Computed values

Task: estimate the r²SCAN+U result for HgCrF6 in P-1.
Answer: average electron effective mass 22.00 mₑ

Q: What does r2SCAN give for KLiBiF6 in P-31c?
A: The average electron effective mass is 9.10 mₑ.

Task: estimate the r2SCAN result for Ba6Sn2P in P21/c.
Answer: average electron effective mass 1.40 mₑ

Q: What does r²SCAN+U+rVV10 give for Tl2CrCl3F in Cmmm?
A: The average electron effective mass is 0.36 mₑ.

Task: estimate the r2SCAN result for BaPtIO6 in P312.
Answer: average electron effective mass 7.20 mₑ

Task: estimate the r²SCAN+U result for Fe3(AsO4)2(O2)4 in P-1.
Answer: average electron effective mass 5.00 mₑ

Task: estimate the r2SCAN result for Ba2BiF8 in Imm2.
Answer: average electron effective mass 29.00 mₑ

Q: What does r²SCAN+rVV10 give for Cs8Br4Cl3 in C2/m?
A: The average electron effective mass is 0.94 mₑ.

Q: What does r²SCAN+U+rVV10 give for Ni(CO3)(O2) in P1?
A: The average electron effective mass is 21.00 mₑ.

Q: What does r2SCAN give for SrF3 in Cmcm?
A: The average electron effective mass is 11.00 mₑ.

Task: estimate the r²SCAN+rVV10 result for AgTcO4F in P-1.
Answer: average electron effective mass 9.00 mₑ